H3Li2Pd2 [Cmmm], (0 1 0) facet / r2SCAN / surface energy γ: 0.74 J/m²